At the HSE06 level, the Ge_2O≡Ge• dangling bond with added SH, near the HfO₂/Ge(001) interface (0.3 Å into the Ge from interface 2, the lower (001) face of Ge against HfO2) (remark: one site in one model; the site was built around H, so may be tight; a lower structure may be missing; a nearby site is lower; a lower state of another sort isn't counted; not checked against measurements) shows a passivation reaction energy (negative if exothermic) exchanging atoms with orthorhombic S8 and H2 molecules (Fermi level at mid-gap of Ge) of 0.19 eV and a reaction energy for passivation by H₂S with release of 1/2 H₂ (EF at Ge mid-gap, negative = exothermic) of 0.62 eV.
According to HISS, a near-interface Ga dangling bond (3 × N back bonds) with SH added, SiO₂ on polar GaN faces (0.6 Å into the GaN from interface 1, the Ga face, (0001), of GaN against SiO2) (remark: one site in one model; the site was built around H, so may be tight; a lower structure may be missing; the passivant also bonds to other atoms; a nearby site is lower; a lower state of another sort isn't counted; its depth differs with its charge; not checked against measurements) has a passivation reaction energy (negative if exothermic) exchanging atoms with orthorhombic S8 and H2 molecules (Fermi level at mid-gap of GaN) of -0.34 eV and a reaction energy for defect + H₂S → passivated defect + 1/2 H₂ (negative if exothermic), Fermi level at midgap of GaN of 0.15 eV.